First-principles data

Formula; Case; Functional; Remark; Result
amorphous 3:1:2 indium-gallium-zinc oxide; Ga atom (bonded to 4 O at 1.80 to 1.91 Å), defect-free, quenched sample 6; r²SCAN with semicore states; "such values missed their lab check; a learned potential made the glass"; NQCC C_Q for Ga-71 27.6 MHz
amorphous 1:3:2 indium-gallium-zinc oxide; Ga atom (bonded to 4 O at 1.87 Å), defect-free, quenched sample 7; r²SCAN with semicore states; "such values missed their lab check; a learned potential made the glass"; NQCC C_Q for Ga-71 38.3 MHz
amorphous 2:1:2 indium-gallium-zinc oxide; "Ga atom (with a share of the trapped electrons; neighbours O at 1.87, 1.87 and 1.97 Å; nearest metal Zn at 2.55 Å; 1.53 Å from the defect) at an O vacancy (charge 0; the missing O was bonded to 1 In, 1 Ga and 1 Zn; nearest metals Ga at 1.5 Å, Zn at 1.6 Å, In at 2.2 Å, Zn at 3.3 Å and Zn at 3.4 Å)"; HSE06 on r²SCAN geometries; "such values missed their lab check; a learned potential made the glass"; "NQCC C_Q for Ga-71 15.1 MHz; η_Q 0.31"
low-density non-crystalline InGaZnO4 (mass density 4.75 g/cm³); "Ga atom (bonded to 4 O; 3.57 Å from the defect) at an O vacancy holding one H (charge -1; as H on metal; the missing O was bonded to 2 In, 1 Ga and 1 Zn; nearest metals Ga at 1.7 Å, Zn at 2.6 Å, In at 2.6 Å, In at 3.0 Å and Zn at 3.4 Å)"; r²SCAN; "such values missed their lab check; a learned potential made the glass; it may ionize in a larger cell; metals trap two of the electrons, and in HSE06 such forms are almost never as stable as charge +1; includes a lasting rearrangement of the glass"; "NQCC C_Q for Ga-71 19.1 MHz; η_Q 0.40"